the aqueous reaction SiF(SiH3)3 + H2O2 → HF + Si(OOH)(SiH3)3, undissociated molecules at 1 mol/L in pure water, no explicit solvent
functional: ωB97M-V/C-PCM//B3LYP-D4
remark: checked against only a few measurements
Gibbs energy of reaction at 25 °C: 42.1 kJ/mol

the aqueous reaction H2O2 + Si(OH)2(SiH3)2 → Si(OH)2(OOH)(SiH3) + SiH4, undissociated molecules at 1 mol/L in pure water, no explicit solvent
functional: r2SCAN-D4/SMD//B3LYP-D4
remark: checked against only a few measurements
Gibbs energy of reaction at 25 °C: -102.9 kJ/mol